We ran r2SCAN on Al4SrBaS8 [C222] and found that its mean distance from Sr to its 8 nearest neighbours is 3.173 Å.
When the point defect Re_Mo in MoP (molybdenum monophosphide) [P3m1] (1 of 18 replaced) is calculated with OFR2, the density of states within about 0.4 eV of the Fermi level is 0.396 states/eV per atom.
We ran r2SCAN+rVV10 on WVO4 [I41md] and found that its density of states within about 0.4 eV of the Fermi level is 0.357 states/eV per atom.
When the point defect Rh_Al (q = 0) in AlRh2Mg2 [P4/mbm] (periodic cell with 40 atoms) is calculated with optB86b-vdW, the density of states within about 0.4 eV of the Fermi level is 0.352 states/eV per atom.
We ran r2SCAN on the point defect V_Fe (q = 0) (next to 9 Fe, 2 Ni and 2 Pt) in Ni2PtFe9 [P4/mmm] (periodic cell with 24 atoms) and found that its density of states within about 0.4 eV of the Fermi level is 0.692 states/eV per atom, its spin polarisation near the Fermi level is -61.68 %, its net spin moment of the cell is 51.83 μB and its largest spin moment on one atom is 2.968 μB.
We ran HSE06 on a (100) film of BaTiNiAs2 (about 12 Å thick) and found that its net moment is 0.13 μB/atom.
We ran LDA on Al3In2RhY3 (10-10) [P-62m] (slab thickness = 6.2 Å) (remark: doubtful: it includes the strain energy of another functional's geometry) and found that its surface energy is 1.40 J/m2.
When the point defect W_Nb in Rh6MnNb [P4/mmm] (1 of 4 replaced) is calculated with PBEsol, the density of states within about 0.4 eV of the Fermi level is 0.913 states/eV per atom, the spin polarisation near the Fermi level is 25.35 %, the net spin moment of the cell is 11.85 μB and the largest spin moment on one atom is 3.216 μB.